{"formula": "Ru(0001) (clean surface)", "case": "reaction [C3H4F3S]* + HfCl4 → Cl* + [C3H4F3S]HfCl3 at a full inhibitor layer of CF3C2H4SH (bound by CF3C2H4SH → C3H4SF3* + ½ H2; 5.7 per nm²), 1.57 nm² cell", "xc": "optB88-vdW//r2SCAN+rVV10", "remark": "not checked against measurements; an inhibitor lifts off the surface, over an unknown barrier; from a constrained structure, not a true saddle; includes a rearrangement of the surface; the top may be a constrained point on the way into the layer", "energy of the transition state with respect to the separated reactants [eV]": 2.01}
{"formula": "amorphous HfO2 with 6.7 OH per nm²", "case": "reaction [C2H4S2]H* + Hf(NMe2)4 → [C2H4S2]Hf(NMe2)3* + HNMe2 (Hf(NMe2)4 = tetrakis(dimethylamido)hafnium) at a full inhibitor layer of 1,2-ethanedithiol (bound by ethanedithiol + OH* → C2H5S2* + H2O; 3.3 per nm²), less one molecule per cell,, 1.19 nm² cell, gas at 10 Pa", "xc": "transition-state theory on HSE06-D3(BJ)//r2SCAN+rVV10", "remark": "not checked against measurements; one patch of a glass that a learned potential made; with estimated vibrations", "log₁₀ of the net reaction rate per surface site (s⁻¹) at 150 °C, side reactions ignored": -0.4, "log₁₀ of the net reaction rate per surface site (s⁻¹) at 250 °C, side reactions ignored": -1.8, "log₁₀ of the net reaction rate per surface site (s⁻¹) at 350 °C, side reactions ignored": -2.7}
{"formula": "W(110) (clean surface)", "case": "reaction Hf(NMe2)4 → Hf(NMe2)3* + NMe2* (Hf(NMe2)4 = tetrakis(dimethylamido)hafnium) at a full inhibitor layer of butanethiol (bound by BuSH → C4H9S* + ½ H2; 6.1 per nm²), less one molecule per cell,, 1.48 nm² cell, gas at 10 Pa", "xc": "transition-state theory on rev-vdW-DF2//r2SCAN+rVV10", "remark": "not checked against measurements; from a constrained structure, not a true saddle; the reference layer relaxed to a lower form; with estimated vibrations", "log10 of the surface reaction rate constant relative to the adsorbed state, k in s⁻¹, T = 250 °C": -45.9}
{"formula": "Cu(111) (clean surface)", "case": "reaction [C6H6N]* + Ru(acac)2(CO)2 → acac* + [C6H6N]Ru(acac)(CO)2 (Ru(acac)2(CO)2 = bis(acetylacetonato)dicarbonylruthenium) at a full inhibitor layer of aniline (bound by aniline → C6H6N* + ½ H2; 5.4 per nm²), less one molecule per cell,, 1.48 nm² cell, gas at 10 Pa", "xc": "transition-state theory on r2SCAN+rVV10", "remark": "not checked against measurements; a surface atom is drawn up, over an unknown barrier; an inhibitor lifts off the surface, over an unknown barrier; from a constrained structure, not a true saddle; the final products' energy is unknown; with estimated vibrations", "log₁₀ of the net reaction rate per surface site (s⁻¹) at 150 °C, side reactions ignored": -33.5, "log₁₀ of the net reaction rate per surface site (s⁻¹) at 250 °C, side reactions ignored": -27.5, "log₁₀ of the net reaction rate per surface site (s⁻¹) at 350 °C, side reactions ignored": -23.4}
{"formula": "bare TiN(100)", "case": "MoCl5 adsorbed on a full inhibitor layer of phenylphosphonic acid (bound by PhPO3H2 → PC6H6O3* + ½ H2; 4.5 per nm²), less one molecule per cell,, 1.78 nm² cell", "xc": "r2SCAN+rVV10", "remark": "the adsorbed precursor is ionized, so this holds only at about one per cell", "nearest-neighbour distance from the molecule's Cl to inhibitor H [angstrom]": 2.51, "z(Mo, precursor) − z(top heavy atom, undisturbed layer) [angstrom]": 1.8, "Q_Bader(adsorbate) [e]": -0.86}
{"formula": "methylated a-SiO₂ (SiOCH model) with 2.8 Si-CH₃ and 1.4 OH per nm²", "case": "reaction O-H* + Co(iPr-amd)2 → O-Co(iPr-amd)* + HiPr-amd (Co(iPr-amd)2 = bis(N,N'-diisopropylacetamidinato)cobalt), 1.45 nm² cell, gas at 10 Pa", "xc": "transition-state theory on HSE06-D3(BJ)//r2SCAN+rVV10", "remark": "not checked against measurements; one patch of a glass that a learned potential made; the slab may have a lower form", "Arrhenius desorption energy E_des of the gaseous product, T = 250 °C [eV]": 1.14, "base-10 logarithm of the product desorption rate constant in s⁻¹ at 250 °C": 8.5}